DFT results

With r2SCAN+SOC, we obtain for Cd substituting for Al (site 1 of 3) in RuCu4Al10 (I4/mmm) (1 in 20) a N(E) within ~0.4 eV of EF of 0.356 states/eV per atom.
Calculations on the (001) surface of C2S (C2/c) (t_film = 11.9 Å) with r2SCAN+rVV10 yield a computed direct band gap of 4.516 eV.
Calculations on the (001) surface of Hf₂Sb (I4/mmm) (t_film = 9.4 Å) with r2SCAN+rVV10 yield a work function φ of 4.3 eV.
With SevenNet-0 (machine-learned potential), we obtain for the (111) surface of AuCu3-type YbIn₃ (t_film = 13.2 Å) a surface energy per unit area of 0.5 J/m².